Computed values

Compound	Symmetry	Method	Result
LiRhPdSi	F-43m	r²SCAN	minimum Li–Pd interatomic distance 2.52 Å; minimum Li–Rh interatomic distance 2.52 Å; minimum Rh–Si interatomic distance 2.52 Å
Li2Tl2ThS4	C2/m	r²SCAN	minimum Li–S interatomic distance 2.44 Å; minimum Th–S interatomic distance 2.80 Å; minimum Tl–S interatomic distance 3.26 Å
Pd4Pt2Sn	C2/m	r²SCAN	smallest palladium–palladium separation d_min 2.77 Å; minimum Pd–Pt interatomic distance 2.77 Å; smallest platinum–platinum separation d_min 2.77 Å; minimum Pd–Sn interatomic distance 2.78 Å
Ca6TeS4	Cmcm	r²SCAN+rVV10	minimum Ca–S interatomic distance 2.75 Å; minimum Ca–Te interatomic distance 3.14 Å
La2Co4GaGe3	P-4m2	r²SCAN	minimum Co–Ge interatomic distance 2.43 Å; minimum Co–Ga interatomic distance 2.44 Å; minimum La–Co interatomic distance 3.18 Å
CaZn2In2	I4/mmm	r²SCAN	smallest zinc–zinc separation d_min 2.39 Å; minimum Zn–In interatomic distance 2.79 Å; minimum Ca–Zn interatomic distance 3.31 Å
PdAg2Zn5	I4/mmm	r²SCAN	minimum Pd–Zn interatomic distance 2.65 Å; smallest zinc–zinc separation d_min 2.65 Å; minimum Ag–Zn interatomic distance 2.74 Å
ZnGa2Al2	Ibam	r²SCAN	smallest zinc–zinc separation d_min 2.40 Å; minimum Ga–Al interatomic distance 2.59 Å
Ti2FeNiIr2Ga2	P-4m2	r²SCAN	minimum Ti–Fe interatomic distance 2.59 Å; minimum Ti–Ir interatomic distance 2.59 Å; minimum Fe–Ga interatomic distance 2.60 Å; minimum Ir–Ga interatomic distance 2.60 Å; minimum Ni–Ga interatomic distance 2.60 Å
Ba3RuN3	Cmcm	r²SCAN	minimum Ru–N interatomic distance 1.85 Å; minimum Ba–N interatomic distance 2.65 Å
Cs2Rb2HgP2	R-3m	r²SCAN+rVV10	minimum Hg–P interatomic distance 2.39 Å; minimum Rb–P interatomic distance 3.30 Å; minimum Cs–P interatomic distance 3.65 Å
Cs2AlPu3O12	C2/m	r²SCAN+U	minimum Al–O interatomic distance 1.87 Å; minimum Pu–O interatomic distance 1.89 Å; minimum Cs–O interatomic distance 3.22 Å